According to DFT-PBEsol, TiZrNi2O6 in No. 146 has a polycrystalline longitudinal elastic wave velocity vl of 7.029 km/s, an isotropic aggregate VS of 3.532 km/s and a θD from the mean sound velocity of 540.2 K.